{"compound": "Au2FeF8", "space_group": "P21/c, no. 14", "method": "r2SCAN+U", "remark": "has imaginary modes", "largest imaginary phonon frequency [cm^-1]": -126}
{"compound": "WMo2Se4S2", "space_group": "P3m1", "method": "r2SCAN+rVV10", "remark": "has imaginary modes", "largest imaginary phonon frequency [cm^-1]": -10, "high-frequency edge of the phonon DOS [cm^-1]": 425}
{"compound": "ordered In0.5Al0.5F2", "space_group": "C2/c, no. 15", "method": "r2SCAN meta-GGA", "remark": "has imaginary modes", "largest imaginary phonon frequency [cm^-1]": -37, "high-frequency edge of the phonon DOS [cm^-1]": 757, "highest zone-centre LO frequency [cm^-1]": 756}
{"compound": "BeLiB14", "space_group": "Imma, no. 74", "method": "r2SCAN meta-GGA", "remark": "has imaginary modes", "largest imaginary phonon frequency [cm^-1]": -215, "high-frequency edge of the phonon DOS [cm^-1]": 1123}